Relaxed structures from a DFT study of these cases:
- a Si dangling bond (backed by three C) with N in place of the Si near the interface of SiO2 on the polar faces of 4H-SiC (model 2)
- a Si dangling bond (backed by three C) near the interface of SiO2 on the polar faces of 4H-SiC (model 2)

They can include metastable forms and reference structures, such as a clean host or a free molecule. Learned potentials proposed many of the starting structures, and made any amorphous part.

A periodic cell (C91H7NO62Si118, charge +3, net moment 1 μB), relaxed in r2SCAN:
279
Lattice="11.0972 0 0 -0.4268 11.089 0 -0.5752 0.4311 25.8088" pbc="T T T"
C 7.065 10.162 0.638
C 4.139 10.964 0.648
C 1.597 0.616 0.668
C 9.688 1.327 0.652
C 3.694 2.866 0.689
C 8.822 4.266 0.72
C 5.825 5.07 0.687
C 2.791 5.797 0.711
C 4.958 7.986 0.742
C 6.697 2.065 0.757
C 0.706 3.563 0.799
C -0.188 6.509 0.763
C 7.955 7.258 0.76
C 1.95 8.731 0.76
C 10.09 9.476 0.764
Si 3.263 1.15 1.329
Si 0.288 1.831 1.337
Si 8.404 2.556 1.337
Si 5.399 3.318 1.312
Si 7.549 5.527 1.335
Si 4.5 6.282 1.336
Si 3.668 9.217 1.297
Si 0.703 9.993 1.329
Si 8.811 10.718 1.288
Si 6.25 0.379 1.363
Si 2.403 4.076 1.371
Si 10.507 4.785 1.391
Si 1.519 7.018 1.371
Si 9.65 7.757 1.365
Si 6.648 8.453 1.364
C 6.25 0.354 3.235
C 3.271 1.109 3.22
C 0.276 1.829 3.234
C 8.393 2.566 3.234
C 5.403 3.326 3.215
C 7.53 5.525 3.236
C 4.529 6.269 3.234
C 6.669 8.485 3.249
C 3.683 9.244 3.208
C 0.698 9.984 3.228
C 8.789 10.707 3.2
C 2.41 4.057 3.257
C 10.514 4.79 3.272
C 1.546 7.013 3.258
C 9.659 7.75 3.256
Si 10.086 9.478 3.847
Si 1.557 0.605 3.86
Si 9.664 1.335 3.853
Si 6.684 2.089 3.856
Si 3.7 2.833 3.864
Si 0.7 3.557 3.877
Si 8.807 4.291 3.874
Si 5.822 5.043 3.86
Si 2.829 5.78 3.878
Si -0.157 6.519 3.882
Si 7.956 7.25 3.87
Si 4.958 7.997 3.855
Si 1.974 8.745 3.853
Si 7.102 10.205 3.862
Si 4.114 10.953 3.856
C 9.667 1.343 5.746
C 6.673 2.09 5.748
C 4.955 7.996 5.745
C 1.975 8.743 5.746
C 10.09 9.481 5.742
C 7.102 10.22 5.748
C 4.112 10.961 5.745
C 1.557 0.61 5.758
C 3.694 2.826 5.761
C 0.699 3.56 5.77
C 8.805 4.292 5.762
C 5.817 5.036 5.753
C 2.829 5.775 5.766
C -0.152 6.517 5.768
C 7.955 7.25 5.756
Si 10.939 0.112 6.373
Si 7.958 0.864 6.369
Si 4.973 1.594 6.387
Si 1.985 2.336 6.384
Si 10.088 3.066 6.392
Si 7.098 3.812 6.397
Si 4.114 4.552 6.398
Si 1.125 5.286 6.403
Si 9.242 6.013 6.384
Si 6.242 6.759 6.374
Si 3.245 7.502 6.373
Si 0.269 8.244 6.382
Si 8.386 8.981 6.366
Si 5.388 9.722 6.365
Si 2.408 10.46 6.373
C 7.961 0.876 8.261
C 4.973 1.595 8.299
C 1.985 2.337 8.293
C 10.092 3.066 8.302
C 7.098 3.815 8.304
C 4.11 4.554 8.311
C 1.128 5.284 8.314
C 9.255 6.003 8.271
C 6.242 6.757 8.266
C 3.232 7.499 8.263
C 0.267 8.242 8.291
C 8.385 8.981 8.258
C 5.386 9.721 8.259
C 2.407 10.461 8.28
C -0.588 11.199 8.284
Si 7.975 7.233 8.846
Si 4.937 7.98 8.85
Si 7.105 10.239 8.836
Si 1.55 0.607 8.851
Si 9.661 1.347 8.909
Si 6.685 2.093 8.927
Si 3.693 2.827 8.916
Si 0.698 3.561 8.921
Si 8.808 4.296 8.93
Si 5.817 5.046 8.935
Si 2.828 5.788 8.939
Si -0.154 6.513 8.93
Si 1.973 8.735 8.896
Si 10.083 9.469 8.895
Si 4.118 10.953 8.89
C 7.986 7.226 10.698
C 4.925 7.971 10.707
C 7.103 10.245 10.686
C 1.544 0.612 10.759
C 9.667 1.337 10.838
C 6.693 2.084 10.837
C 3.686 2.827 10.84
C 0.702 3.56 10.844
C 8.806 4.294 10.836
C 5.81 5.039 10.848
C -0.149 6.516 10.841
C 1.979 8.751 10.814
C 10.085 9.471 10.821
C 4.114 10.951 10.809
C 2.825 5.802 10.854
Si 6.672 8.478 11.133
Si 3.239 1.09 11.342
Si 6.269 0.345 11.415
Si 0.283 1.828 11.39
Si 7.527 5.552 11.441
Si 9.642 7.731 11.436
Si 3.712 9.203 11.418
Si 0.704 9.992 11.352
Si 8.771 10.689 11.418
Si 8.401 2.574 11.501
Si 5.408 3.301 11.483
Si 2.407 4.081 11.475
Si 10.505 4.789 11.474
Si 4.539 6.285 11.488
Si 1.546 7.047 11.493
C 6.668 8.465 12.86
C 6.239 0.315 13.323
C 7.517 5.575 13.344
C 3.761 9.189 13.323
C 8.727 10.651 13.319
C 2.961 1.019 13.351
C 8.457 2.544 13.448
C 5.379 3.236 13.401
C 2.415 4.118 13.369
C 10.52 4.759 13.37
C 1.533 7.153 13.418
C 9.644 7.763 13.37
C 0.778 10.274 13.365
C 0.473 1.639 13.452
C 4.549 6.295 13.478
N 1.556 0.612 13.558
Si 7.784 7.428 13.885
Si 5.213 8.044 13.904
Si 10.062 9.51 13.899
Si 7.004 9.96 13.867
Si 4.106 10.905 13.868
Si 9.689 1.192 14.046
Si 6.708 1.997 14.021
Si 3.604 2.818 13.967
Si 0.755 3.582 14.038
Si 8.792 4.343 14.015
Si 5.83 5.015 13.992
Si -0.171 6.535 13.994
Si 2.07 8.898 14.037
Si 2.802 5.862 14.069
C 6.673 8.502 15.187
O 10.048 9.441 15.518
O 4.198 10.913 15.482
O 6.769 1.859 15.639
O 3.541 2.68 15.57
O 8.609 4.491 15.644
O 6 4.991 15.615
O -0.063 6.385 15.619
O 9.792 0.894 15.664
O 0.728 3.846 15.666
O 2.493 5.774 15.696
O 2.171 9.276 15.654
Si 1.011 5.354 16.306
H 6.685 8.518 16.271
Si 3.11 10.312 16.536
Si 7.305 4.8 16.581
Si 9.645 10.611 16.551
O 2.808 0.58 17.067
Si 3.515 2.064 17.064
Si 6.558 2.092 17.235
O 8.354 10.2 17.448
O 7.505 6.085 17.506
O -0.203 10.779 17.538
O 5.014 1.872 17.607
O 7.011 3.591 17.585
O 3.956 9.59 17.685
O 0.825 5.468 17.889
O 2.76 3.136 18.002
O 7.464 1.17 18.154
O 5.794 7.785 18.409
Si 4.473 8.598 18.846
Si 7.928 11.084 18.762
O 0.761 1.843 18.862
Si 6.888 6.687 18.874
Si 0.184 0.386 18.996
O 3.298 7.536 19.069
Si 1.926 2.807 19.363
O 9.729 0.483 19.455
Si 0.529 5.419 19.494
O 8.098 7.486 19.555
O 6.3 5.552 19.897
O 10.096 5.795 19.883
O -0.513 8.388 19.941
O 7.074 10.372 19.919
O 1.079 4.005 20.012
O 0.677 10.681 20.062
O 3.754 5.23 20.311
O 1.404 6.466 20.35
Si 9.487 7.247 20.31
O 4.75 9.355 20.253
O 5.329 0.82 20.359
O 2.944 2.13 20.409
Si 2.989 6.648 20.37
Si 5.699 10.566 20.748
Si 5.218 4.859 20.897
Si 0.187 9.449 20.96
Si 4.373 1.877 21.109
O 5.246 3.249 21.077
O 3.493 7.395 21.708
O 1.388 8.866 21.849
O 9.141 7.472 21.888
O 10.125 9.917 22
O 6.025 10.621 22.343
O 5.377 5.441 22.411
O 4.005 1.217 22.558
Si 2.704 8.418 22.654
Si 9.335 8.783 22.824
O 3.561 9.718 23.089
O 8.003 9.412 23.459
Si 6.996 10.659 23.624
Si 3.11 11.178 23.599
O 8.127 1.017 23.784
Si 5.509 4.706 23.831
O 1.503 11.061 23.876
O 4.589 3.37 24.042
O 7.019 4.184 23.961
O 2.448 7.641 24.049
O -0.422 1.137 24.085
O 1.897 2.496 24.126
O 2.711 4.942 24.055
O 10.231 8.312 24.093
O 9.377 3.383 24.206
O 0.448 6.018 24.233
O 8.953 6.022 24.207
Si 1.095 1.159 24.608
Si 9.29 1.811 24.584
Si 3.076 3.473 24.64
Si 8.392 4.586 24.677
Si 1.992 6.23 24.675
Si 10.254 6.833 24.735
O 4.176 0.532 25.052
O 5.233 5.77 25.053
O 6.22 10.397 25.051
H 6.112 2.441 25.472
H 0.128 4.017 25.513
H 7.358 7.712 25.472
H 4.42 8.4 25.455
H 1.342 9.146 25.475
H 9.543 9.86 25.481

A periodic cell (C91H7NO62Si118, charge +3, net moment 1 μB), relaxed in r2SCAN:
279
Lattice="11.0972 0 0 -0.4268 11.089 0 -0.5752 0.4311 25.8088" pbc="T T T"
C 9.689 1.328 0.648
C 7.066 10.164 0.632
C 4.14 10.964 0.641
C 1.597 0.618 0.664
C 3.693 2.867 0.686
C 8.822 4.267 0.716
C 5.827 5.07 0.678
C 2.79 5.798 0.708
C 4.959 7.987 0.737
C 6.697 2.066 0.753
C 0.706 3.564 0.795
C -0.189 6.509 0.758
C 7.955 7.26 0.755
C 1.95 8.732 0.755
C 10.091 9.477 0.759
Si 3.26 1.153 1.327
Si 0.287 1.834 1.337
Si 8.404 2.558 1.336
Si 5.397 3.32 1.309
Si 7.549 5.53 1.333
Si 4.497 6.285 1.332
Si 3.666 9.22 1.295
Si 0.702 9.996 1.327
Si 8.811 10.721 1.285
Si 6.249 0.381 1.361
Si 2.401 4.077 1.369
Si 10.506 4.787 1.39
Si 1.517 7.019 1.369
Si 9.651 7.759 1.362
Si 6.648 8.456 1.362
C 6.252 0.353 3.23
C 3.274 1.108 3.215
C 0.279 1.828 3.229
C 8.395 2.565 3.23
C 5.405 3.325 3.21
C 7.533 5.524 3.232
C 4.531 6.267 3.227
C 6.671 8.484 3.244
C 3.685 9.243 3.203
C 0.7 9.983 3.224
C 8.791 10.707 3.194
C 2.411 4.056 3.253
C 10.516 4.789 3.268
C 1.548 7.013 3.254
C 9.661 7.75 3.251
Si 10.09 9.475 3.85
Si 1.561 0.603 3.864
Si 9.668 1.333 3.856
Si 6.688 2.087 3.859
Si 3.704 2.831 3.867
Si 0.704 3.554 3.88
Si 8.811 4.288 3.876
Si 5.826 5.04 3.861
Si 2.832 5.777 3.879
Si -0.154 6.517 3.884
Si 7.96 7.247 3.871
Si 4.962 7.995 3.856
Si 1.978 8.743 3.856
Si 7.107 10.202 3.863
Si 4.117 10.95 3.86
C 9.669 1.343 5.742
C 6.673 2.09 5.745
C 5.817 5.036 5.749
C 4.956 7.995 5.74
C 1.976 8.744 5.742
C 10.091 9.482 5.737
C 7.103 10.22 5.742
C 4.113 10.961 5.742
C 1.559 0.611 5.752
C 3.694 2.825 5.756
C 0.701 3.56 5.766
C 8.806 4.292 5.759
C 2.83 5.775 5.76
C -0.15 6.518 5.764
C 7.956 7.251 5.752
Si 10.944 0.111 6.383
Si 7.963 0.863 6.374
Si 4.974 1.593 6.394
Si 1.987 2.333 6.394
Si 10.093 3.063 6.399
Si 7.101 3.809 6.401
Si 4.116 4.55 6.403
Si 1.129 5.283 6.408
Si 9.246 6.011 6.388
Si 6.245 6.757 6.378
Si 3.247 7.5 6.378
Si 0.272 8.244 6.389
Si 8.39 8.98 6.371
Si 5.391 9.72 6.37
Si 2.41 10.46 6.384
C 7.963 0.877 8.258
C 4.974 1.595 8.295
C 1.985 2.336 8.289
C 10.094 3.066 8.299
C 7.099 3.814 8.301
C 4.111 4.553 8.305
C 1.129 5.284 8.309
C 9.257 6.003 8.269
C 6.244 6.757 8.264
C 3.233 7.499 8.259
C 0.27 8.243 8.288
C 8.387 8.983 8.253
C 5.388 9.721 8.255
C 2.407 10.463 8.277
C -0.585 11.2 8.278
Si 7.105 10.241 8.841
Si 1.549 0.61 8.882
Si 9.664 1.348 8.923
Si 6.683 2.092 8.933
Si 3.69 2.828 8.93
Si 0.701 3.561 8.935
Si 8.809 4.296 8.936
Si 5.815 5.046 8.94
Si 2.828 5.789 8.945
Si -0.151 6.517 8.936
Si 7.975 7.237 8.851
Si 4.935 7.983 8.855
Si 1.975 8.74 8.911
Si 10.084 9.474 8.909
Si 4.116 10.954 8.905
C 7.99 7.225 10.698
C 4.926 7.97 10.707
C 7.108 10.246 10.686
C 1.545 0.612 10.76
C 9.671 1.337 10.833
C 6.694 2.082 10.835
C 3.688 2.825 10.831
C 0.704 3.558 10.837
C 8.809 4.292 10.834
C 5.813 5.038 10.846
C -0.146 6.516 10.839
C 1.982 8.75 10.809
C 10.09 9.47 10.813
C 4.116 10.95 10.803
C 2.827 5.799 10.853
Si 6.672 8.482 11.135
Si 6.264 0.343 11.421
Si 3.234 1.089 11.388
Si 0.289 1.825 11.435
Si 7.529 5.553 11.444
Si 9.647 7.739 11.44
Si 3.709 9.209 11.425
Si 0.709 9.997 11.396
Si 8.78 10.691 11.423
Si 8.404 2.569 11.504
Si 5.402 3.297 11.485
Si 2.407 4.073 11.479
Si 10.511 4.787 11.476
Si 4.538 6.285 11.493
Si 1.551 7.052 11.496
C 6.67 8.466 12.859
C 6.245 0.313 13.325
C 3.013 1.024 13.329
C 7.519 5.576 13.342
C 3.758 9.195 13.329
C 0.773 10.229 13.349
C 8.741 10.65 13.321
C 0.452 1.662 13.428
C 8.458 2.543 13.446
C 5.383 3.236 13.4
C 2.416 4.102 13.372
C 10.523 4.758 13.369
C 1.537 7.145 13.418
C 9.647 7.762 13.369
C 4.55 6.294 13.476
N 1.56 0.606 13.595
Si 7.79 7.428 13.886
Si 5.211 8.05 13.906
Si 10.086 9.507 13.906
Si 7.016 9.964 13.868
Si 4.1 10.922 13.879
Si 9.708 1.199 14.048
Si 6.714 1.996 14.02
Si 3.61 2.793 13.972
Si 0.749 3.561 14.041
Si 8.796 4.341 14.011
Si 5.832 5.012 13.989
Si -0.167 6.53 13.99
Si 2.057 8.901 14.045
Si 2.801 5.849 14.068
C 6.679 8.501 15.185
O 10.028 9.429 15.526
O 4.219 10.899 15.495
O 6.771 1.863 15.639
O 3.556 2.698 15.581
O 8.613 4.493 15.641
O 6.004 4.997 15.614
O -0.061 6.383 15.617
O 9.785 0.889 15.668
O 0.725 3.844 15.67
O 2.495 5.77 15.696
O 2.184 9.267 15.667
Si 1.012 5.35 16.302
H 6.693 8.517 16.269
Si 3.118 10.31 16.538
Si 9.637 10.606 16.549
Si 7.309 4.802 16.577
O 2.816 0.581 17.068
Si 3.522 2.065 17.063
Si 6.561 2.095 17.235
O 7.51 6.086 17.506
O 8.348 10.199 17.455
O -0.21 10.774 17.538
O 5.019 1.876 17.616
O 7.016 3.595 17.584
O 3.956 9.598 17.704
O 0.826 5.468 17.887
O 2.764 3.132 18.01
O 7.467 1.178 18.161
O 5.791 7.78 18.413
Si 7.927 11.088 18.763
O 0.755 1.842 18.863
Si 6.888 6.684 18.871
Si 4.473 8.596 18.85
Si 0.18 0.384 18.992
O 3.296 7.534 19.073
Si 1.922 2.804 19.361
O 9.729 0.478 19.463
Si 0.528 5.416 19.488
O 8.093 7.483 19.563
O 6.301 5.546 19.894
O 10.095 5.792 19.882
O -0.515 8.386 19.942
O 7.073 10.375 19.923
O 1.077 4.003 20.012
O 0.677 10.681 20.061
O 3.752 5.226 20.312
Si 9.486 7.243 20.308
O 4.753 9.344 20.264
O 5.319 0.812 20.36
O 2.933 2.127 20.418
O 1.401 6.462 20.352
Si 2.985 6.643 20.369
Si 5.696 10.562 20.746
Si 5.218 4.854 20.889
Si 0.185 9.45 20.955
Si 4.366 1.874 21.104
O 5.243 3.245 21.078
O 3.486 7.386 21.713
O 9.144 7.469 21.889
O 1.383 8.868 21.852
O 10.124 9.918 22
O 6.022 10.623 22.344
O 5.379 5.438 22.406
O 4.005 1.219 22.56
Si 2.701 8.417 22.649
Si 9.335 8.783 22.819
O 3.561 9.714 23.089
O 8.004 9.412 23.46
Si 6.996 10.658 23.618
Si 3.113 11.175 23.594
O 8.126 1.017 23.786
Si 5.511 4.702 23.823
O 1.506 11.06 23.88
O 4.59 3.369 24.044
O 7.02 4.178 23.961
O -0.422 1.135 24.083
O 1.895 2.498 24.124
O 2.714 4.945 24.054
O 2.443 7.645 24.051
O 10.229 8.313 24.092
O 9.38 3.383 24.204
O 0.446 6.015 24.231
O 8.95 6.022 24.206
Si 1.096 1.159 24.603
Si 9.29 1.811 24.579
Si 3.075 3.474 24.634
Si 8.393 4.585 24.671
Si 1.99 6.232 24.669
Si 10.254 6.834 24.728
O 4.181 0.528 25.05
O 5.241 5.767 25.049
O 6.221 10.396 25.049
H 6.114 2.442 25.468
H 0.127 4.018 25.509
H 7.359 7.714 25.467
H 4.421 8.402 25.45
H 1.343 9.145 25.47
H 9.543 9.859 25.476

A periodic cell (C91H7NO62Si118, charge +4), relaxed in r2SCAN:
279
Lattice="11.0972 0 0 -0.4268 11.089 0 -0.5752 0.4311 25.8088" pbc="T T T"
C 9.692 1.33 0.647
C 7.064 10.157 0.618
C 4.148 10.955 0.627
C 1.6 0.615 0.663
C 3.694 2.865 0.685
C 8.822 4.268 0.715
C 5.83 5.069 0.673
C 2.79 5.796 0.707
C 4.957 7.983 0.735
C 6.701 2.066 0.751
C 0.706 3.563 0.795
C -0.19 6.509 0.758
C 7.955 7.261 0.755
C 1.946 8.728 0.754
C 10.088 9.477 0.758
Si 3.257 1.158 1.329
Si 0.287 1.836 1.338
Si 8.406 2.562 1.338
Si 5.395 3.322 1.311
Si 7.549 5.53 1.335
Si 4.492 6.282 1.334
Si 3.661 9.215 1.295
Si 0.7 9.996 1.328
Si 8.812 10.727 1.285
Si 6.246 0.391 1.367
Si 2.399 4.078 1.371
Si 10.505 4.789 1.39
Si 1.514 7.017 1.37
Si 9.65 7.759 1.364
Si 6.643 8.453 1.364
C 6.252 0.354 3.23
C 3.275 1.107 3.214
C 0.279 1.827 3.231
C 8.396 2.566 3.231
C 5.406 3.325 3.211
C 7.533 5.524 3.233
C 4.531 6.266 3.228
C 6.67 8.484 3.244
C 3.684 9.242 3.202
C 0.699 9.982 3.224
C 8.79 10.707 3.194
C 2.412 4.054 3.254
C 10.516 4.788 3.269
C 1.547 7.011 3.255
C 9.66 7.749 3.252
Si 1.56 0.6 3.864
Si 9.668 1.332 3.857
Si 6.69 2.088 3.862
Si 3.705 2.831 3.868
Si 0.704 3.554 3.881
Si 8.812 4.288 3.878
Si 5.827 5.04 3.864
Si 2.832 5.776 3.881
Si -0.154 6.515 3.886
Si 7.961 7.246 3.873
Si 4.962 7.992 3.858
Si 1.977 8.74 3.857
Si 10.089 9.473 3.851
Si 7.108 10.2 3.866
Si 4.117 10.947 3.861
C 9.669 1.342 5.744
C 6.674 2.089 5.747
C 4.956 7.994 5.742
C 1.976 8.742 5.744
C 10.091 9.481 5.739
C 7.103 10.219 5.745
C 4.114 10.96 5.743
C 1.56 0.609 5.755
C 3.695 2.824 5.759
C 0.701 3.559 5.769
C 8.806 4.291 5.761
C 5.818 5.035 5.752
C 2.83 5.773 5.764
C -0.15 6.516 5.767
C 7.956 7.25 5.754
Si 10.943 0.109 6.379
Si 7.962 0.862 6.375
Si 4.975 1.592 6.393
Si 1.987 2.334 6.39
Si 10.091 3.064 6.398
Si 7.101 3.81 6.403
Si 4.116 4.55 6.404
Si 1.128 5.283 6.409
Si 9.245 6.011 6.389
Si 6.245 6.757 6.38
Si 3.247 7.499 6.378
Si 0.271 8.242 6.388
Si 8.389 8.979 6.371
Si 5.391 9.719 6.37
Si 2.411 10.458 6.379
C 7.963 0.875 8.261
C 4.975 1.593 8.298
C 1.987 2.336 8.293
C 10.094 3.064 8.302
C 7.1 3.813 8.304
C 4.112 4.552 8.311
C 1.13 5.282 8.313
C 9.257 6.002 8.271
C 6.245 6.756 8.266
C 3.234 7.497 8.262
C 0.27 8.241 8.291
C 8.387 8.98 8.257
C 5.389 9.719 8.258
C 2.41 10.46 8.279
C -0.585 11.198 8.283
Si 7.107 10.238 8.841
Si 1.552 0.606 8.858
Si 9.663 1.347 8.916
Si 6.687 2.092 8.933
Si 3.694 2.826 8.923
Si 0.7 3.56 8.928
Si 8.809 4.295 8.936
Si 5.818 5.045 8.941
Si 2.83 5.787 8.945
Si -0.152 6.513 8.935
Si 7.977 7.232 8.852
Si 4.939 7.979 8.855
Si 1.975 8.734 8.903
Si 10.085 9.469 8.902
Si 4.12 10.952 8.896
C 7.988 7.225 10.699
C 4.927 7.969 10.708
C 7.106 10.244 10.687
C 1.547 0.611 10.76
C 9.669 1.335 10.839
C 6.696 2.083 10.838
C 3.689 2.826 10.841
C 0.704 3.559 10.845
C 8.809 4.292 10.837
C 5.812 5.038 10.849
C -0.147 6.515 10.842
C 1.981 8.75 10.815
C 10.087 9.469 10.822
C 4.116 10.95 10.81
C 2.827 5.801 10.855
Si 6.674 8.477 11.137
Si 3.242 1.088 11.347
Si 6.271 0.344 11.421
Si 0.285 1.827 11.395
Si 7.529 5.551 11.446
Si 9.644 7.73 11.441
Si 3.714 9.201 11.423
Si 0.707 9.991 11.356
Si 8.773 10.688 11.423
Si 8.403 2.572 11.507
Si 5.41 3.299 11.488
Si 2.409 4.08 11.479
Si 10.507 4.788 11.479
Si 4.541 6.284 11.493
Si 1.548 7.046 11.497
C 6.67 8.464 12.862
C 6.242 0.314 13.325
C 7.52 5.574 13.346
C 3.764 9.187 13.325
C 8.729 10.649 13.32
C 2.961 1.018 13.354
C 8.459 2.543 13.45
C 5.381 3.235 13.402
C 2.417 4.118 13.37
C 10.523 4.758 13.372
C 1.535 7.153 13.419
C 9.646 7.762 13.371
C 0.781 10.275 13.366
C 0.476 1.638 13.454
C 4.551 6.294 13.479
N 1.559 0.611 13.554
Si 7.786 7.426 13.889
Si 5.216 8.043 13.908
Si 10.063 9.509 13.903
Si 7.006 9.959 13.872
Si 4.11 10.902 13.873
Si 6.709 1.996 14.026
Si 3.606 2.82 13.971
Si 0.758 3.583 14.043
Si 8.794 4.342 14.019
Si 5.832 5.014 13.996
Si -0.168 6.534 13.998
Si 2.073 8.896 14.041
Si 9.689 1.19 14.051
Si 2.804 5.862 14.074
C 6.675 8.5 15.191
O 10.055 9.44 15.52
O 4.201 10.911 15.485
O 6.768 1.859 15.641
O 3.545 2.683 15.571
O 8.611 4.49 15.647
O 6.002 4.99 15.617
O -0.061 6.385 15.622
O 9.797 0.892 15.665
O 0.731 3.846 15.669
O 2.495 5.775 15.699
O 2.171 9.276 15.655
Si 1.013 5.355 16.312
H 6.688 8.517 16.275
Si 3.108 10.314 16.539
Si 7.307 4.799 16.586
Si 9.65 10.608 16.555
O 2.805 0.583 17.062
Si 3.515 2.066 17.066
Si 6.558 2.092 17.239
O 8.356 10.196 17.448
O 7.506 6.087 17.506
O -0.199 10.777 17.541
O 5.013 1.872 17.61
O 7.012 3.59 17.589
O 3.952 9.593 17.69
O 0.826 5.47 17.893
O 2.758 3.137 18.004
O 7.463 1.166 18.154
O 5.789 7.784 18.409
Si 4.469 8.596 18.846
Si 7.929 11.081 18.761
O 0.756 1.846 18.863
Si 6.887 6.689 18.872
Si 0.183 0.388 18.998
O 3.291 7.537 19.07
Si 1.921 2.809 19.363
O 9.729 0.477 19.458
Si 0.525 5.419 19.497
O 8.094 7.49 19.559
O 6.302 5.552 19.895
O 10.092 5.796 19.886
O -0.515 8.391 19.945
O 7.074 10.368 19.919
O 1.077 4.006 20.016
O 0.679 10.686 20.066
O 3.753 5.228 20.309
Si 9.483 7.248 20.309
O 4.745 9.352 20.256
O 5.326 0.818 20.356
O 2.94 2.13 20.412
O 1.4 6.465 20.357
Si 2.984 6.644 20.367
Si 5.696 10.564 20.738
Si 5.218 4.858 20.888
Si 0.186 9.453 20.959
Si 4.372 1.878 21.101
O 5.246 3.249 21.08
O 3.489 7.387 21.71
O 9.138 7.475 21.891
O 1.385 8.873 21.857
O 10.125 9.923 22.004
O 6.023 10.623 22.339
O 5.378 5.44 22.407
O 4.008 1.219 22.558
Si 2.703 8.416 22.647
Si 9.335 8.787 22.82
O 3.568 9.711 23.09
O 8.006 9.418 23.47
Si 6.998 10.664 23.608
Si 3.117 11.172 23.584
O 8.121 1.023 23.789
Si 5.512 4.699 23.819
O 1.514 11.059 23.885
O 4.593 3.366 24.047
O 7.021 4.174 23.963
O -0.421 1.131 24.084
O 1.896 2.497 24.125
O 2.717 4.946 24.054
O 2.446 7.646 24.052
O 10.229 8.316 24.095
O 9.386 3.386 24.205
O 0.445 6.014 24.232
O 8.948 6.025 24.206
Si 1.097 1.158 24.598
Si 9.292 1.814 24.574
Si 3.076 3.475 24.63
Si 8.394 4.586 24.666
Si 1.989 6.233 24.664
Si 10.253 6.835 24.724
O 4.191 0.518 25.049
O 6.218 10.399 25.049
O 5.247 5.763 25.052
H 4.419 8.397 25.448
H 6.116 2.443 25.467
H 0.127 4.018 25.509
H 7.359 7.713 25.467
H 1.339 9.142 25.468
H 9.54 9.857 25.475
